HSE gives Zr on Ca's site in perovskite CaZrS3 (Pnma) (remark: further charges may be stable) a (+/2+) double donor level above the valence band of 1.97 eV and a (+/2+) double donor level below the conduction band of 0.06 eV.

PBE0 gives C on O's site next to N on O's site in monoclinic HfO2 (P21/c) (remark: the host may rearrange around C_O–N_O(+5); a level of C_O–N_O may be missing) a (3+/5+) transition level above the valence band of 2.53 eV.

r2SCAN with HSE06 band edges predicts that the point defect Mg_Ga in Ga2SSi (I-42d, no. 122) has a (0/+) donor level above the valence band of 0.18 eV, a (0/+) donor level below the conduction band of 1.94 eV, a (-/0) acceptor level above the valence band of 0.76 eV and a (-/0) acceptor level below the conduction band of 1.35 eV.

HSE predicts that the point defect Zr_Si in beta-trisilicon tetranitride (P63/m, no. 176) (remark: some electrons of Zr_Si(-2) may be the host's own) has a (2-/-) double acceptor level above the valence band of 5.14 eV and a (2-/-) double acceptor level below the conduction band of 0.64 eV.

DD-RSH-CAM predicts that the point defect V_H in H4Rb2Zn (Pnma, no. 62) (4c lattice site at (0.46, 0.25, 0.59) in reduced coordinates) has a (0/+) donor level above the valence band of 4.17 eV, a (0/+) donor level below the conduction band of 2.70 eV, a (-/0) acceptor level above the valence band of 5.27 eV and a (-/0) acceptor level below the conduction band of 1.60 eV.

HSE predicts that the point defect H_i in MgSe2Zn (Pna21, no. 33) has a (-/+) transition level above the valence band of 1.81 eV and a (-/+) transition level below the conduction band of 1.31 eV.

r²SCAN gives the (B_Be + V_Be) complex in α-beryllium monoxide (remark: some electrons of B_Be–v_Be(-5) may be the host's own; B_Be–v_Be(-5) may not be converged) a (5-/3-) transition level above the valence band of 8.52 eV.

DD-RSH-CAM predicts that the point defect V_Te in LaTe3Y (Cmcm, no. 63) (on the 8f position with (x, y, z) = (0, 0.35, 0.56)) (remark: further charges may be stable) has a (+/2+) double donor level above the valence band of 0.52 eV, a (+/2+) double donor level below the conduction band of 0.09 eV, a (0/+) donor level above the valence band of 0.59 eV and a (0/+) donor level below the conduction band of 0.02 eV.

DD-RSH-CAM predicts that the point defect V_S in Ba6S2SeTe3 (C2/m, no. 12) (remark: further charges may be stable) has a (+/2+) double donor level above the valence band of 1.49 eV, a (+/2+) double donor level below the conduction band of 1.38 eV, a (0/+) donor level above the valence band of 2.56 eV and a (0/+) donor level below the conduction band of 0.32 eV.

r²SCAN gives the (Al_Si + V_Si) complex in beta-carborundum (remark: Al_Si–v_Si(0) can rearrange into a lower defect; Al_Si–v_Si(-1) can rearrange into a lower defect; Al_Si–v_Si can rearrange into a lower defect) a (-/0) acceptor level above the valence band of 0.41 eV.

r2SCAN with HSE06 band edges gives the point defect Cl_O in calcium pyroselenite (Pbca, no. 61) (8c lattice site at (0.1, 0.52, 0.18) in reduced coordinates) a (0/+) donor level above the valence band of 2.38 eV, a (0/+) donor level below the conduction band of 2.53 eV, a (-/0) acceptor level above the valence band of 2.95 eV and a (-/0) acceptor level below the conduction band of 1.95 eV.

r2SCAN with HSE06 band edges gives the point defect Al_Te in γ-tellurium(IV) oxide (remark: further charges may be stable) a (3-/-) transition level above the valence band of 3.58 eV and a (3-/-) transition level below the conduction band of 0.67 eV.

r2SCAN+rVV10 with HSE06 band edges predicts that Cs on Ag's site in CsAgCl2 (Cmcm) has a (0/+) donor level above the valence band of 0.68 eV and a (0/+) donor level below the conduction band of 3.11 eV.

r²SCAN predicts that the (Sc_Mg + V_Mg) complex in magnesium monoxide (Fm-3m, no. 225) has a (+/2+) double donor level above the valence band of -0.41 eV, a (0/+) donor level above the valence band of -0.08 eV and a (-/0) acceptor level above the valence band of 0.29 eV.

r2SCAN+rVV10 with HSE06 band edges predicts that the point defect Mg_i in MgSb2Sr2 (Cmc21, no. 36) (remark: further charges may be stable) has a (+/2+) double donor level above the valence band of 1.28 eV, a (+/2+) double donor level below the conduction band of 0.08 eV, a (0/+) donor level above the valence band of 1.34 eV and a (0/+) donor level below the conduction band of 0.02 eV.

HSE gives Si on As's site in BaGe2As2 (P42mc) a (-/0) acceptor level above the valence band of 0.17 eV and a (-/0) acceptor level below the conduction band of 0.53 eV.

r2SCAN with HSE06 band edges gives the point defect V_In in cubic indium sesquioxide (Wyckoff position 24d at (0.28, 0, 0.25)) (remark: further charges may be stable) a (-/0) acceptor level above the valence band of 1.95 eV, a (-/0) acceptor level below the conduction band of 0.64 eV, a (2-/-) double acceptor level above the valence band of 2.05 eV, a (2-/-) double acceptor level below the conduction band of 0.55 eV, a (3-/2-) triple acceptor level above the valence band of 2.07 eV and a (3-/2-) triple acceptor level below the conduction band of 0.52 eV.

r2SCAN with HSE06 band edges gives the point defect V_Se in Al3CuP2Se2 (P-4m2, no. 115) a (0/2+) transition level above the valence band of 0.16 eV, a (0/2+) transition level below the conduction band of 1.74 eV, a (-/0) acceptor level above the valence band of 1.14 eV, a (-/0) acceptor level below the conduction band of 0.77 eV, a (2-/-) double acceptor level above the valence band of 1.83 eV and a (2-/-) double acceptor level below the conduction band of 0.08 eV.

r²SCAN gives Al on Zr's site next to C on O's site in monoclinic ZrO2 (P21/c) a (2+/3+) triple donor level above the valence band of 2.28 eV, a (+/2+) double donor level above the valence band of 2.55 eV and a (3-/+) transition level above the valence band of 2.83 eV.

HSE predicts that the point defect F_Te in Al2Cu2SeTe3 (C2, no. 5) (site 2a: 0 0.74 0) has a (-/+) transition level above the valence band of 1.16 eV and a (-/+) transition level below the conduction band of 0.88 eV.

HSE gives the point defect V_N in Al3N4Sc (Cm, no. 8) (site 2a: 0.3 0 0.29) (remark: further charges may be stable) a (2+/3+) triple donor level above the valence band of 1.52 eV, a (2+/3+) triple donor level below the conduction band of 3.50 eV, a (+/2+) double donor level above the valence band of 1.85 eV, a (+/2+) double donor level below the conduction band of 3.17 eV, a (0/+) donor level above the valence band of 3.96 eV and a (0/+) donor level below the conduction band of 1.07 eV.

r2SCAN with HSE06 band edges predicts that the point defect H_i in BrHK2O (P21/m, no. 11) has a (0/+) donor level above the valence band of 3.42 eV and a (0/+) donor level below the conduction band of 1.75 eV.

r2SCAN with HSE06 band edges gives the point defect Al_Si in Cu2S2SiTe2Zn (C2, no. 5) a (-/0) acceptor level above the valence band of 0.08 eV and a (-/0) acceptor level below the conduction band of 1.70 eV.

r2SCAN with HSE06 band edges gives the point defect Mg_Nd in Er3NdS6 (P21/m, no. 11) (remark: 4f levels left out) a (-/+) transition level above the valence band of 0.45 eV and a (-/+) transition level below the conduction band of 1.35 eV.